First-principles data

The reaction Ru(dmbd)(CO)3 → Ru(dmbd)(CO)2* + CO* (Ru(dmbd)(CO)3 = tricarbonyl(2,3-dimethylbutadiene)ruthenium) on clean Mo(110) surface (lateral cell area 1.12 nm², under 10 Pa of gas) was studied in transition-state theory on r2SCAN+rVV10 (remark: this method missed its lab check on sticking probabilities; a lower path may exist; the product can fall back, so it assumes a further step that takes 1 s), where its common logarithm of the net per-site reaction rate in s⁻¹ at 150 °C, competition from other reactions ignored equals 1.9, its common logarithm of the net per-site reaction rate in s⁻¹ at 250 °C, competition from other reactions ignored equals 1.6, its common logarithm of the net per-site reaction rate in s⁻¹ at 350 °C, competition from other reactions ignored equals 1.4 and its common logarithm of the net per-site reaction rate in s⁻¹ at 450 °C, competition from other reactions ignored equals 1.3.
The reaction Hf(NMe2)4 → HfC8H24N4(H)* (in which the surface's O-H bond parts, with what it took from the surface in brackets; Hf(NMe2)4 = tetrakis(dimethylamido)hafnium) at a full inhibitor layer of benzenethiol (bound by PhSH + OH* → C6H5S* + H2O; 4.2 per nm²) on amorphous HfO₂ with 6.7 OH/nm² (lateral cell area 1.19 nm², under 10 Pa of gas) was studied in transition-state theory on ωB97M-V//r2SCAN+rVV10 (remark: not checked against measurements; a product has no bond to the surface, and might desorb; an unconfirmed saddle; one patch of a glass that a learned potential made; other bonds change too; the product can fall back, so it assumes a further step that takes 1 s; with estimated vibrations), where its common logarithm of the net per-site reaction rate in s⁻¹ at 150 °C, competition from other reactions ignored equals -23.9, its common logarithm of the net per-site reaction rate in s⁻¹ at 250 °C, competition from other reactions ignored equals -20.5 and its common logarithm of the net per-site reaction rate in s⁻¹ at 350 °C, competition from other reactions ignored equals -20.2.
Within transition-state theory on HSE06-D3(BJ)//r2SCAN+rVV10, the reaction C5H13O3Si* + H2 → C5H14O3Si + H* at a full inhibitor layer of trimethoxy(propyl)silane (bound by Si(nPr)(OMe)3 + H* → SiC5H13O2* + CH4O; 2.0 per nm²) on amorphous TiO2 with 4.1 OH per nm² (1.46 nm² cell, gas at 10 Pa) (remark: r2SCAN+rVV10 missed its lab check on layers' densities and losses; one patch of a glass that a learned potential made; the loss may only thin the layer; with estimated vibrations) is found to have a common logarithm of the net per-site reaction rate in s⁻¹ at 150 °C, competition from other reactions ignored of -20.6, a common logarithm of the net per-site reaction rate in s⁻¹ at 250 °C, competition from other reactions ignored of -15.4, a common logarithm of the net per-site reaction rate in s⁻¹ at 350 °C, competition from other reactions ignored of -12.5 and a common logarithm of the net per-site reaction rate in s⁻¹ at 450 °C, competition from other reactions ignored of -10.4.
The reaction O-H* + MoO2Cl2 → O-MoO2Cl* + HCl at a full inhibitor layer of (dimethylamino)trimethylsilane (bound by SiMe3(NMe2) + H* → SiC3H9* + C2H7N; 2.7 per nm²) on amorphous Al₂O₃ with 7.2 OH/nm² (lateral cell area 1.11 nm², under 10 Pa of gas) was studied in transition-state theory on optB88-vdW//r2SCAN+rVV10 (remark: not checked against measurements; one patch of a glass that a learned potential made; the slab has a lower form; with estimated vibrations), where its common logarithm of the net per-site reaction rate in s⁻¹ at 250 °C, competition from other reactions ignored equals -1.0, its common logarithm of the net per-site reaction rate in s⁻¹ at 400 °C, competition from other reactions ignored equals -1.0 and its common logarithm of the net per-site reaction rate in s⁻¹ at 550 °C, competition from other reactions ignored equals -0.9.